Computed values

According to r²SCAN+rVV10, an N atom (in C4H13N2O3Si; bonded to 2 C and Si; one of 2 alike) of the adsorbed product of the step O-SiH(NMe2)2* + O3 → O-SiH(NMe2)(NMeCH2-OOOH)* (earlier: SiH(NMe2)3 binds at O-H and loses NMe2 as HNMe2) on α-cristobalite SiO<sub>2</sub>(101) with 4.9 Q³ silanols/nm² (surface concentration Γ = 0.61 nm⁻²) (remark: the product may have lower forms) has a smallest bond length d(N–C) of 1.42 angstrom, a maximum N–C bond length of 1.47 angstrom, a d(N–Si) of 1.72 angstrom and a Δz above the uppermost heavy atom of the adsorbate-free surface of 1.9 angstrom.

According to r²SCAN+rVV10, an N atom (in C8H25HfN4; bonded to 2 C and Hf; one of 3 alike) of reacted Hf(NMe2)4 (split into C6H18HfN3 (on O) and C2H7N (with H from the slab, with no bond to the surface)) on AlN(10-10) fully covered with Al-OH and N-H groups (one OH per top Al, one H per top N) (surface concentration Γ = 1.08 nm⁻²) (remark: the surface is metastable, as it has a lower form; other products may be lower) has a smallest bond length d(N–C) of 1.44 angstrom, a maximum N–C bond length of 1.45 angstrom, a d(N–Hf) of 2.10 angstrom and a Δz above the uppermost heavy atom of the adsorbate-free surface of 2.7 angstrom.